DFT results

monoclinic Cr3Se4 by r²SCAN => bulk modulus B 70 GPa
rhombohedral CoSn(BO3)2 (R-3) by r2SCAN+U => ρ 5.08 g/cm3, energy above the convex hull of competing phases -5 meV per atom
Mg2V2O7 (C2/c) by GW (G0W0@r2SCAN) => calculated band gap Eg 5.9 eV
rhombohedral Lu6UO12, temperature: 300 by Boltzmann equation in the hybrid HSE06 => average κL at room temperature (HSE06, BTE) 5.33 W m⁻¹ K⁻¹, lattice thermal conductivity along the least conductive direction at room temperature (BTE, HSE06) 4.77 W m⁻¹ K⁻¹, highest-to-lowest directional ratio of lattice thermal conductivity κl at room temperature obtained by solving the BTE with HSE06 1.35, average fractional linewidth Γ/ω at room temperature from the HSE06 phonon BTE 2.21 %, off-diagonal share of the lattice thermal conductivity at room temperature in an HSE06 BTE calculation 8.98 %
Rb3LaSb2O6 (P-3m1) by r2SCAN+rVV10 => modulus of rigidity 24 GPa, E 60 GPa
hexagonal GaAl2C (P63/mmc) by r²SCAN => formation energy 0.0 eV per atom
inverse spinel MgGa2O4 (Imma) by harmonic phonons in HSE06 (as a correction to r2SCAN's) => average phonon frequency (HSE06) 402 1/cm, zero-point vibrational energy calculated with HSE06 74.8 meV per atom, wavenumber of the softest cell-doubling phonon with the HSE06 hybrid functional (negative when imaginary) 113 1/cm, HSE06 phonon cutoff frequency ω_max 753 1/cm
tetragonal CuGaSnSe4 (I-4) by ensemble Monte Carlo (on r2SCAN's valleys corrected by HSE06) => transient electron drift velocity averaged over the initial 50 nm at 100 kV/cm 1.81 10⁷ cm/s, electron drift velocity vd at E = 100 kV/cm 0.58 10⁷ cm/s